With r2SCAN, we obtain for TaSn [P2_13, #198] a bulk modulus B of 155 GPa.
With r2SCAN+U+rVV10, we obtain for CsPbFe2Br8 [Cm] a computed min. direct gap of 1.36 eV and a computed electronic band gap Eg with SOC included of 1.34 eV.
Calculations on CrIrF6 [R-3] with r2SCAN+U yield a magnitude of the Cr spin magnetic moment with spin-orbit coupling of 2.43 μ_B and a total spin magnetization with SOC of 3.00 μB per formula unit.
Calculations on BaAg2TiSe3S [P1, #1] with r2SCAN+rVV10 yield a 4d-projected electron count per Ag site in the occupied bands of 9.8, a barycentre of the filled part of the Ag 4d band referenced to the valence band edge Ev of -4.37 eV, a 5p-projected electron count per Ba site in the occupied bands of 6.0, a barycentre of the filled part of the Ba 5p band referenced to the valence band edge Ev of -13.58 eV, a 3d-projected electron count per Ti site in the occupied bands of 2.7 and a barycentre of the filled part of the Ti 3d band referenced to the valence band edge Ev of -3.01 eV.
Calculations on AuGaSn [F-43m] with r2SCAN yield a 5s-projected electron count per Sn site in the occupied bands of 1.5, a Sn 5s-band center vs. EF (occupied states) of -7.34 eV, a 5p-projected electron count per Sn site in the occupied bands of 2.5 and a Sn 5p-band center vs. EF (occupied states) of -3.86 eV.
With r2SCAN, we obtain for Y2RuPd [P4/mmm, #123] a cell volume per atom of 20.4 Å³/atom.
Calculations on Y3Cu2Au [P4/mmm] with r2SCAN yield an unscreened Drude plasma frequency ħω_p of 4.97 eV, a smallest principal value of unscreened ħω_p of 4.61 eV, a lowest plasmon frequency of 11.95 eV, a −ε1/ε2 at 633 nm of 0.69, a solar absorptivity of the opaque material of 38 % and a luminous transmittance of a 10 nm thick film of 55 %.
With HSE06, we obtain for K2LiBaBr5 [Cmc2_1, #36] a computed min. direct gap of 5.46 eV and a computed electronic band gap Eg with SOC included of 5.36 eV.
With r2SCAN, we obtain for Y5ScZn6 [Cmmm] a real relative permittivity (n² − k²) at 633 nm of 2.4 and an ε2 at 633 nm of 17.
With r2SCAN, we obtain for Hf2AgAu [P4mm, #99] a cell volume per atom of 19.3 Å³/atom.
With r2SCAN, we obtain for BaIn3 [P63/mmc] a modulus of elasticity in shear of 10.1 GPa, a modulus of elasticity in tension of 27.2 GPa, a Poisson's ratio σ of 0.35, a theoretical density of 6.19 g/cm^3, a modulus of hydrostatic compression of 29.4 GPa and an AU of 1.5.
Calculations on BaCuPuSe4 [P2_1/m, #11] with r2SCAN+rVV10 yield a heat of formation of -1.47 eV/atom.
Calculations on ScHfNiSi2 [C2/m, #12] with r2SCAN yield an average Bader charge of Sc of 1.55 e, an average Bader charge of Hf of 1.37 e, an average Bader charge of Ni of -0.89 e and an average Bader charge of Si of -1.01 e.
With r2SCAN+rVV10, we obtain for C9H13NO10 [P-1, #2] a hull distance of 132 meV atom⁻¹, a cohesive energy per atom of 4.77 eV/atom and a theoretical density of 1.69 g/cm^3.
With r2SCAN, we obtain for Y3ZnGa3Ge2 [P-62m, #189] a modulus of elasticity in shear of 41.4 GPa, a modulus of elasticity in tension of 106 GPa, a Poisson's ratio σ of 0.28, a theoretical density of 6.34 g/cm^3, a modulus of hydrostatic compression of 81.5 GPa and an AU of 0.30.
With r2SCAN, we obtain for Sr3RhTi2O9 [P4/mmm, #123] a degree of transport spin polarisation of -58 %.